Crystal  Space group  Functional  Decrease in the HSE06 bandgap on including SOC [eV]  Energy gap Eg from HSE06 neglecting spin-orbit interaction [eV]
BeSb2  R-3m  HSE06 with spin-orbit coupling  0.00  0.00